| Crystal | Symmetry | Case | Theory | Remark | Result |
|---|---|---|---|---|---|
| AuPS₂ | Pm, monoclinic | biaxially strained by +2% in the (100) plane | rev-vdW-DF2 | - | E_strain 5.981 meV per atom; ⟨σ_∥⟩ (tension positive) 2.114 GPa |
| BN | Fmm2, orthorhombic | shear strain of +1.8% between the [001] and [010] directions | GFN1-xTB (tight binding) | - | E_strain 0.008 meV per atom; shear stress component -0.003 GPa |
| Mg₂Zn₂SeTe₃ | R3m, rhombohedral | uniaxially strained by +1% along [112̄0] | PBEsol | - | E_strain 0.451 meV per atom; uniaxial tensile stress (negative in compression) 0.499 GPa |
| In₂BiSbTe₆ | Pm, monoclinic | biaxially strained by -3% in the (001) plane | r²SCAN+D3(BJ) | - | E_strain 14.81 meV per atom; ⟨σ_∥⟩ (tension positive) -2.510 GPa |
| In₄Sb₃Bi | P4̄3m, cubic | biaxially strained by +3% in the (001) plane | r2SCAN | - | E_strain 10.38 meV per atom; ⟨σ_∥⟩ (tension positive) 1.541 GPa |
| WSnO4 | Pnna | +1% biaxial strain in the (001) plane | HSE06 | - | E_strain 1.306 meV per atom; ⟨σ_∥⟩ (tension positive) 1.512 GPa |
| HfAg₂LiNaS₄ | P4̄2m, tetragonal | biaxially strained by -2% in the (001) plane | r2SCAN | - | E_strain 4.711 meV per atom; ⟨σ_∥⟩ (tension positive) -1.563 GPa |
| Zr3SSe5 | P3m1 | +1% biaxial strain in the (0001) plane | r²SCAN+D3(BJ) | - | E_strain 2.221 meV per atom; ⟨σ_∥⟩ (tension positive) 1.392 GPa |
| Ga₅In₃P₂As₆ | R3m, rhombohedral | biaxially strained by +1.6% in the (0001) plane | r²SCAN+rVV10 | - | E_strain 5.550 meV per atom; ⟨σ_∥⟩ (tension positive) 2.259 GPa |
| AgLuFr₂Br₆ | Fm3̄m, cubic | uniaxially strained by -1.5% along [110] | r2SCAN | - | E_strain 0.686 meV per atom; uniaxial tensile stress (negative in compression) -0.427 GPa |
| ZnS | R3m, rhombohedral | biaxially strained by +3% in the (0001) plane | r2SCAN | - | E_strain 16.81 meV per atom; ⟨σ_∥⟩ (tension positive) 4.397 GPa |
| HgPtCl6 | C2/m | +3% uniaxial strain along [001] | LDA | - | E_strain 1.509 meV per atom; uniaxial tensile stress (negative in compression) 0.775 GPa |
| WMoO4 | Cmmm | -2.25% uniaxial strain along [001], other dimensions held | r2SCAN | doubtful | E_strain 8.727 meV per atom |
| Cd₂Si₂PSbAs₂ | C2, monoclinic | uniaxially strained by -1% along [010] | PET-MAD-S 1.6 (machine-learned potential) | - | E_strain 0.496 meV per atom; uniaxial tensile stress (negative in compression) -0.609 GPa |
| SnCoMn₂ | F4̄3m, cubic | biaxially strained by +2% in the (111) plane | MACE-MPA-0 (machine-learned potential) | - | E_strain 9.506 meV per atom; ⟨σ_∥⟩ (tension positive) 5.311 GPa |
| Zr3S2Se4 | P-3m1 | +1% biaxial strain in the (0001) plane | SCAN+rVV10 | - | E_strain 2.120 meV per atom; ⟨σ_∥⟩ (tension positive) 1.420 GPa |
| Rb₃CsTeHI | Imm2, orthorhombic | shear strain of +3% between the [100] and [010] directions | PET-MAD-S 1.6 (machine-learned potential) | - | E_strain 0.781 meV per atom; shear stress component 0.184 GPa |
| BiZn₄CsAs₂ | P4/mmm, tetragonal | uniaxially strained by -2% along [001] | HSE06 | - | E_strain 1.387 meV per atom; uniaxial tensile stress (negative in compression) -0.817 GPa |
| Ag4TeS7 | P1 | +3.6% biaxial strain in the (001) plane | r2SCAN | - | E_strain 8.851 meV per atom; ⟨σ_∥⟩ (tension positive) 1.572 GPa |
| TlSe-type InGaTe2 | I4/mcm | +2% biaxial strain in the (110) plane | LDA | - | E_strain 4.876 meV per atom; ⟨σ_∥⟩ (tension positive) 1.330 GPa |
| Sc3AlN4 | I4/mmm | +0.5% biaxial strain in the (001) plane | SevenNet-l3i5 (machine-learned potential) | - | E_strain 0.661 meV per atom; ⟨σ_∥⟩ (tension positive) 1.928 GPa |
| Sc₂AgAsSe₂ | I4̄m2, tetragonal | uniaxially strained by +1% along [100] | r2SCAN | - | E_strain 0.254 meV per atom; uniaxial tensile stress (negative in compression) 0.295 GPa |
| Pt₂PbSrBa₂O₆ | Cm, monoclinic | biaxially strained by +1.6% in the (010) plane | SevenNet-l3i5 (machine-learned potential) | - | E_strain 10.10 meV per atom; ⟨σ_∥⟩ (tension positive) 1.927 GPa |
| Sn₃Hf₂S₁₀ | P3̄m1, trigonal | shear strain of +5.4% between the [112̄0] and [0001] directions | MACE-MPA-0+D3(BJ) (machine-learned potential) | - | E_strain 2.359 meV per atom; shear stress component 0.634 GPa |